Compound, Symmetry, Case, lab value, Functional, Remark, Result
Ti4CO3, Pm-3m, -, -, MACE-MPA-0 (machine-learned potential), doubtful: the cell and its end members may not have kept one structure, energy of mixing from TiC and TiO in the Fm-3m structure -94.20 meV/atom
monoclinic Cr₅S₈, No. 12, "Se_S (site 2 of 3), 1 out of 16", -, HSE06, not the ground state, density of states within about 0.4 eV of the Fermi level 0.127 states/eV per atom; spin polarisation near the Fermi level 84.99 %; net spin moment of the cell 28 μB; largest spin moment on one atom 3.026 μB
cubic MgScNiCu, No. 216, "Hf_Sc, 1 out of 8", -, LDA, doubtful: it includes the strain energy of another functional's geometry, substitution energy -0.07 eV
monoclinic Ca₂Cr₂O₅, No. 8, "Co_Cr (4-fold site), 1 out of 8", -, r²SCAN, not the ground state, substitution energy 1.39 eV
monoclinic Ge₆SiC (010), No. 8, 3.8 Å thick layer, -, r²SCAN, -, electron affinity 4.30 eV
tetragonal Nb₂VW, No. 123, "Fe_V, 1 out of 8", -, HSE06, not the ground state; doubtful, density of states within about 0.4 eV of the Fermi level 0.931 states/eV per atom
rhombohedral PdRuF₆, No. 148, -, -, r²SCAN, -, density of states within about 0.2 eV of the Fermi level 0.554 states/eV per atom; largest spin moment on one atom 1.400 μB
monoclinic ordered Sc₀.₁₂₅Ga₀.₅Al₀.₃₇₅N, No. 8, "Sn_Ga (site 4 of 4), 1 out of 8", -, r2SCAN+rVV10, -, calculated widest gap near the Fermi level 2.730 eV; calculated gap between filled and empty levels 0.000 eV
MgCd2Cl6, -, "neutral Cl vacancy (next to 1 Cd and 2 Mg) in a sheet, 27-atom cell, from the pure elements", -, PBEsol+D3, doubtful: it includes the strain energy of another functional's geometry, formation energy 4.19 eV
monoclinic indium germanate, -, "Ag_In, 1 out of 6", undoped In2Ge2O7 (C2/m): band gap 4.43 eV, GW (G0W0@r2SCAN), doubtful, calculated widest gap near the Fermi level 1.977 eV
tetragonal Ti₄AuIn₃, No. 123, "Al_In (site 2 of 2), 1 out of 12", -, r2SCAN+SOC, -, density of states within about 0.4 eV of the Fermi level 0.855 states/eV per atom
La3Cu, P4/mmm, -, -, HLE17, -, density of states within about 0.2 eV of the Fermi level 2.435 states/eV per atom; mean Fermi velocity 1.789 10⁵ m/s
tetragonal ordered Ba₀.₅Ca₀.₅Te₂ (100), No. 125, 10.3 Å thick layer, -, HSE06, -, electron affinity 3.38 eV
orthorhombic TaWSi (010), No. 46, 6.0 Å thick layer, -, vdW-DF-cx, -, work function 3.85 eV
tetragonal Au₃InSb₂ (110), No. 139, 11.2 Å thick layer, -, r²SCAN, -, work function 4.68 eV
tetragonal Ta₃B₂ (101), No. 127, 8.7 Å thick layer, -, HSE06, doubtful: it includes the strain energy of another functional's geometry, surface energy 3.99 J/m²